DFT results

| formula | method | bulk modulus of elasticity [GPa] | low-frequency dielectric constant | binding energy of H₂O [kJ mol⁻¹] |
|---|---|---|---|---|
| ATO framework of SiO₂ with CF₂ at 0 bridging sites | PBE-D4 | 20.8 | 3.66 | 28.9 |